Simulation summary

With r2SCAN+rVV10, we obtain for the reaction Ru(tmm)(CO)3 → Ru(tmm)(CO)2* + CO (Ru(tmm)(CO)3 = tricarbonyl(trimethylenemethane)ruthenium) at a full inhibitor layer of methanesulfonic acid (bound by MeSO3H + NH2* → CH3SO3* + NH3; 3.4 per nm²), less one molecule per cell, on amorphous Si3N4 with 4.3 NH2 and 4.3 NH per nm² (1.16 nm² cell) (remark: an unconfirmed saddle; one patch of a glass that a learned potential made; the slab has a lower form) a QTAIM charge of the reacting N atom at the transition state of -1.60 e, a QTAIM charge of the reacting Ru atom at the transition state of 0.85 e and a QTAIM charge of the reacting C atom at the transition state of 1.15 e.